Computed values

Li2RaSiS4(100) surface (#121), 6.6 Å thick film / GGA-PBEsol / electron affinity χ: 3.05 eV
CaMgLaPt2 (F222) / GGA-PBEsol / mean density of states in a window of roughly ±0.4 eV centred on EF: 0.539 states/eV per atom / ΔE_mix vs. I4/mmm Mg2LaPt2 and I4/mmm Ca2LaPt2: 6.833 meV per atom